Computed values

With r²SCAN, we obtain for an additional iridium atom in the amorphous Nb2O5 matrix (q = +1, mean over supercells) (remark: not checked against measurements; a learned potential made the glass) an E_m for migration 10 Å away from the lowest-energy site of 2.34 eV.
Calculations on an additional molybdenum atom in the amorphous GeO2 matrix (q = 0, mean over supercells) with r²SCAN (remark: not checked against measurements; a learned potential made the glass; a saddle is unconfirmed; a lower path may be missing) yield an E_m for migration 10 Å away from the lowest-energy site of 4.13 eV.
Calculations on an extra Rh atom in organosilicate glass (SiCOH) with one methyl group to three Si (charge 0, mean over cells) with r²SCAN (remark: not checked against measurements; the glass is a bond-switching model) yield an E_m for migration 10 Å away from the lowest-energy site of 1.52 eV.
With r²SCAN, we obtain for an extra Y atom in amorphous TiO2 (charge +3, mean over cells) (remark: not checked against measurements; a learned potential made the glass; a lower path may be missing) an E_m for migration 10 Å away from the lowest-energy site of 3.25 eV.